{"formula": "amorphous 1:1:2 indium-gallium-zinc oxide", "case": "Zn atom (bonded to 4 O; 4.00 Å from the defect) at an O vacancy (charge 0; the missing O was bonded to 1 Ga and 3 Zn; nearest metals Ga at 1.4 Å, Zn at 1.7 Å, Zn at 2.0 Å, Zn at 2.2 Å and In at 2.9 Å)", "xc": "LAK on r²SCAN geometries", "remark": "such values missed their lab check; a learned potential made the glass", "quadrupole coupling C_Q of ⁶⁷Zn [MHz]": 22.3}